Simulation summary

Within HSE06@PBE, InAl₂P₃ [Cmc2₁] (under biaxial strain of -1.5% in the (001) plane) is found to have a calculated smallest direct gap of 2.895 eV. Ni2InSb [P21] was studied in DFT-PBEsol, where its density of states within about 0.2 eV of the Fermi level equals 0.480 states/eV per atom. Within rVV10, AlB₂N₃ [R32] is found to have a calculated band gap of 2.18 eV. Within DFT-PBE, B₆AlSb₇ [Cm] is found to have a volume of 19.9 Å³ per atom. Within GLLB-SC, beta-Si₃N₄ is found to have a hole mass (harmonic mean over directions) of 1.166 m_e. Fe₃MnPt₃Ni [P2/m] was studied in DFT (LDA), where its density of states within about 0.2 eV of the Fermi level equals 0.834 states/eV per atom, its spin polarisation near the Fermi level equals -22.67 % and its largest spin moment on one atom equals 3.064 μB. Within DFT-PBEsol, ordered Ba₀.₅Ca₀.₅ZrO₃ [Fm3̄m] (remark: without LO-TO splitting) is found to have a top optical phonon of 839 cm⁻¹. Within PET-OMat-S (machine-learned potential), GeSi3C3Sn [P3m1] is found to have a lowest optical phonon at the zone centre (negative if imaginary) of 63.05 cm⁻¹.